DFT results

| Compound | Space group | Method | Remark | Magnetization M [μ_B/atom] |
|---|---|---|---|---|
| MgFeGe | P4/nmm, no. 129 | revTPSS | - | 0.65 |
| Mg2Al4Ge5O18 | Cccm, no. 66 | r2SCAN | - | 0.00 |
| Ge(SeO4)2 | C2/c, no. 15 | r²SCAN+rVV10 | - | 0.00 |
| MgPd2Sn2 | Pmmn, no. 59 | r2SCAN | - | 0.00 |
| Cs2IrOCl5 | Cmcm, no. 63 | r2SCAN | - | 0.00 |
| Ga2Sn2S5 | Pna21, no. 33 | r2SCAN | - | 0.00 |
| AgZnInTe3 | I-42d, no. 122 | r2SCAN | - | 0.00 |
| half-Heusler NbCoSb | - | r2SCAN | - | 0.33 |
| InMoO3 | P-1, no. 2 | r²SCAN+U | - | 0.00 |
| monticellite (CaMgSiO4) | Pnma | HSE06 | - | 0.00 |
| Fe11Si5 | Pm-3m, no. 221 | r2SCAN | the magnetic order is undecided | 0.99 |
| YPdPt4 | F-43m | r2SCAN | - | 0.00 |
| Mg4VO5 | R-3m, no. 166 | r²SCAN+U | - | 0.00 |
| xenotime TbPO4 | - | r2SCAN | 4f moments left out | 0.00 |
| LiLa2Ir4Ge3 | P-4m2 | r2SCAN | - | 0.00 |
| NbCrGe | P-62m | PBEsol | - | 0.00 |
| BaBi3O6 | R-3, no. 148 | r²SCAN+rVV10 | the magnetic order is undecided | 0.10 |
| Tl4SiS4 | Cc | r²SCAN+rVV10 | - | 0.00 |
| Sm3Co2Ge4 | C2/m, no. 12 | r2SCAN | 4f moments left out | 0.00 |
| LaRuGe3 | I4mm, no. 107 | r2SCAN | - | 0.00 |
| Ag2AsSe3 | Imm2, no. 44 | r2SCAN | - | 0.00 |
| Hf4AlC3 | P63/mmc, no. 194 | r2SCAN | - | 0.00 |
| PaCl5 | C2/c | rev-vdW-DF2 | - | 0.00 |
| Ca2Ni2In | C2/c, no. 15 | r2SCAN | - | 0.00 |